At the PET-OMAD-S (machine-learned potential) level, Pd4Cd3 (R-3) (in the unit cell of Pd4In3) shows an elastic stiffness coefficient c11 of 184.8 GPa, an elastic stiffness coefficient c12 of 95.13 GPa, an elastic stiffness coefficient c13 of 68.41 GPa, an elastic stiffness coefficient c33 of 218.7 GPa and an elastic stiffness coefficient c44 of 16.16 GPa.
At the MACE-MPA-0 (machine-learned potential) level, Ga3SbAs4 (P3m1) shows an elastic stiffness coefficient c11 of 84.97 GPa, an elastic stiffness coefficient c12 of 39.33 GPa, an elastic stiffness coefficient c13 of 33.01 GPa, an elastic stiffness coefficient c33 of 75.12 GPa and an elastic stiffness coefficient c44 of -62.46 GPa.